{"formula": "zircon-type ZrSiO₄", "sg": "I4₁/amd", "case": "Tiᵢ diffusion, q = +4", "xc": "r²SCAN", "remark": "In r2SCAN a form with the displaced host atom further from the guest, or the host further rearranged, lies up to 0.6 eV below the lowest compact form", "migration barrier (along [0 0 1]) [eV]": 0.59, "upper bound on the migration barrier (in all three dimensions) [eV]": 1.38}